DFT results

r2SCAN+rVV10 gives the reaction H2O → OH* + H* (dissociative adsorption) on clean GaAs(110) (1.35 nm² cell) a length of the newly formed H-As bond in the product of 1.54 Å and a length of the newly formed O-Ga bond in the product of 1.79 Å.